DFT results

compound & space group & system & functional & remark & surface energy σ [J m-2] & experiment \\
\hline
FeRuV$_{2}$ & P4/mmm & (110) facet, film thickness 6.2 Å & PBEsol & - & 2.74 & - \\
H$_{4}$K$_{2}$Pt & I4/mmm & (100) facet, film thickness 8.5 Å & LDA & doubtful: it includes the strain energy of another functional's geometry & 0.34 & - \\
In & I4/mmm & (001) surface, 13.6 Å film & LDA & doubtful: it includes the strain energy of another functional's geometry & 0.62 & In (I4/mmm): mean surface energy 0.674 J/m² (high temperature, near melting point) \\
Mo$_{2}$Si$_{6}$W & C222 & (001) facet, film thickness 19.7 Å & LDA & doubtful: it includes the strain energy of another functional's geometry & 2.38 & - \\